First-principles data

We ran DFT-PBEsol on Sn_2 cluster on the clean GaAs(110) surface (lowest form found, unreacted with the surface) (remark: the same calculation in r2SCAN+rVV10 missed its lab check) and found that its island binding energy per atom with respect to well-separated adatoms (> 0 if bound) is 0.16 eV and its ΔE for detaching one adatom to infinite separation on the surface is 0.32 eV.